Calculated properties

Zr3Ti3Ga2P (P-62m) / r2SCAN+SOC / formation energy: -0.83 eV per atom
In₆AlSb₇ (I4̄m2) / r2SCAN / formation energy: -0.24 eV per atom